Formula; Symmetry; Method; Remark; Result; measured
rhombohedral Si₆H₁₂N₃OP; R3m; HSE06+D3; -; "density 1.502 g/cm³; mean distance to the nearest neighbour 1.514 Å; lattice constant a 11.01 Å; lattice constant c 8.518 Å; mean distance from the Si site to its 2 nearest neighbours 1.478 Å"; -
rhombohedral BiInTe₃; R3m; HSE06+D3; -; "density 7.131 g/cm³; mean distance to the nearest neighbour 2.988 Å; lattice constant a 4.309 Å; lattice constant c 30.70 Å; mean distance from the Te site to its first shell of neighbours 3.071 Å"; -
hexagonal Ir₇Pd₂; P6̄2m; DFT (PBEsol); -; "density 20.12 g/cm³; mean distance to the nearest neighbour 2.621 Å; lattice constant a 7.431 Å; lattice constant c 2.689 Å; mean distance from the Ir site to its first shell of neighbours 2.738 Å"; -
rhombohedral LaAlO3; R-3c; DFT (r2SCAN); -; "density 6.530 g/cm³; mean distance to the nearest neighbour 2.025 Å; lattice constant a 5.364 Å; lattice constant c 13.10 Å; mean distance from the Al site to its 6 nearest neighbours 1.901 Å"; density = 6.51 g/cm³ (pseudocubic perovskite, single crystal, 298 K), a = 3.788 Å (pseudocubic, single crystal, pseudocubic cell)
tetragonal WMn₂Ni; P4/mmm; DFT (PBEsol); -; "density 12.52 g/cm³; mean distance to the nearest neighbour 2.535 Å; lattice constant a 3.638 Å; lattice constant c 3.532 Å; mean distance from the Mn site to its 12 nearest neighbours 2.547 Å"; -
cubic PbHfS₃; Pm3̄m; hybrid DFT (HSE06); -; "density 6.681 g/cm³; mean distance to the nearest neighbour 2.669 Å; lattice constant a 4.929 Å; mean distance from the S site to its 2 nearest neighbours 2.465 Å"; PbHfS3 (orthorhombic, Pnma): density = 6.84 g/cm³ (X-ray density)
tetragonal ScPd₂Ga₇; I4/mmm; DFT (r2SCAN); -; "density 7.210 g/cm³; mean distance to the nearest neighbour 2.598 Å; lattice constant a 4.186 Å; lattice constant c 19.61 Å; mean distance from the Pd site to its 8 nearest neighbours 2.555 Å"; -
tetragonal Pb₂TiTaO₆; P4/mmm; DFT (r2SCAN); -; "density 9.540 g/cm³; mean distance to the nearest neighbour 2.143 Å; lattice constant a 4.004 Å; lattice constant c 8.026 Å; mean distance from the Ti site to its 6 nearest neighbours 2.005 Å"; -
monoclinic Sn₂AsTeSe₃; C2; DFT (r2SCAN); -; "density 5.577 g/cm³; mean distance to the nearest neighbour 2.715 Å; lattice constant a 13.80 Å; lattice constant b 8.256 Å; lattice constant c 9.730 Å; β of the conventional cell 133.3 °"; -
monoclinic V₂CrRh₅; Cm; DFT (r2SCAN); doubtful; "density 10.28 g/cm³; mean distance to the nearest neighbour 2.606 Å; lattice constant a 12.66 Å; lattice constant b 5.403 Å; lattice constant c 8.595 Å; β of the conventional cell 132.7 °"; -
orthorhombic LaPt₂P; Cmmm; DFT (PBEsol); -; "density 12.20 g/cm³; mean distance to the nearest neighbour 2.552 Å; lattice constant a 4.127 Å; lattice constant b 18.25 Å; lattice constant c 4.047 Å; mean distance from the Pt site to its first shell of neighbours 2.445 Å"; -
tetragonal FePt₄Co₄; I4/mmm; DFT (PBEsol); -; "density 15.53 g/cm³; mean distance to the nearest neighbour 2.526 Å; lattice constant a 7.835 Å; lattice constant c 3.734 Å; mean distance from the Co site to its 12 nearest neighbours 2.605 Å"; -
rhombohedral Ba₂SbBr; R3̄m; hybrid DFT (HSE06); -; "density 4.607 g/cm³; mean distance to the nearest neighbour 3.459 Å; lattice constant a 5.011 Å; mean distance from the Sb site to its 6 nearest neighbours 3.413 Å"; -
Co6CuNi5; Immm; DFT (r2SCAN); -; "density 9.155 g/cm³; mean distance to the nearest neighbour 2.423 Å; lattice constant a 3.479 Å; lattice constant b 7.283 Å; lattice constant c 10.17 Å; mean distance from the Cu site to its 12 nearest neighbours 2.493 Å"; -
orthorhombic Mo₅Ni₆Al; Immm; DFT (PBEsol); -; "density 9.394 g/cm³; mean distance to the nearest neighbour 2.566 Å; lattice constant a 3.695 Å; lattice constant b 7.429 Å; lattice constant c 11.06 Å; mean distance from the Mo site to its 12 nearest neighbours 2.618 Å"; -
TiZr5C6; C2/m; DFT (r2SCAN); -; "density 6.309 g/cm³; mean distance to the nearest neighbour 2.301 Å; lattice constant a 5.705 Å; lattice constant b 9.881 Å; lattice constant c 5.706 Å; β of the conventional cell 109.5 °"; -